Calculated properties

Y2CdO4 (space group Cmcm) was studied in r2SCAN+D3(BJ), where its formation energy from the elements equals -3.04 eV/atom.
Within DFT-r2SCAN, Ga2InN2As (space group P3m1) is found to have a formation energy from the elements of -0.14 eV/atom.
Zn2YBaGe2 (space group P-3m1) was studied in rSCAN (remark: doubtful: it includes the strain energy of another functional's geometry), where its formation energy from the elements equals -0.65 eV/atom.
LiBaBi (space group P-6m2) was studied in DFT-r2SCAN, where its formation energy from the elements equals -0.97 eV/atom.
Within DFT-r2SCAN, Ga2CdSiO6 (space group R3) is found to have a formation energy from the elements of -2.09 eV/atom.
Within DFT-r2SCAN, Sn2VS3Se3 (space group R3) (remark: doubtful: it includes the strain energy of another functional's geometry) is found to have a formation energy from the elements of -0.54 eV/atom.
Sc2S3 (space group C2/m) was studied in DFT (LDA), where its formation energy from the elements equals -2.02 eV/atom. Measurements on Sc2S3 (Fddd) find a formation enthalpy of -1171.5 kJ/mol, or -2.4284 eV/atom (298 K).
ordered Cd0.8Mg0.2S (space group R3m) was studied in PET-OMat-S (machine-learned potential), where its formation energy from the elements equals -0.80 eV/atom.